First-principles data

GGA-PBEsol gives orthorhombic MgSiN2 in Pna21 (uniaxially strained by +1% along [100]) a largest N–ligand distance in the first coordination shell of 1.768 Å and a ⟨ε⊥⟩ of -0.264 %.

GGA-PBEsol predicts that ordered Tl2CTe0.5Se0.25S0.25 in R3m (+2% isotropic strain within the (11-20) plane) has an elastic strain energy of 4.726 meV atom⁻¹ and an average of the two in-plane principal stresses (tension taken as positive) of 1.554 GPa.

DFT-LDA predicts that SnGe2O6 in C2 (remark: doubtful: it relaxed to a cell whose proportions differ from the given one's by over 8%) has a hole effective mass (harmonic mean over directions) of 2.463 m_0.

revPBE predicts that Zr4Nb2C3N3 in P-3m1 (P-3m1 chemical order, 17% hetero-pairs) (remark: doubtful: it includes the strain energy of another functional's geometry) has an E_form of -1.13 eV atom⁻¹.